DFT results

At the SevenNet-0 (machine-learned potential) level, rhombohedral Sc2N in R-3m shows an enthalpy of formation of -1.42 eV atom⁻¹.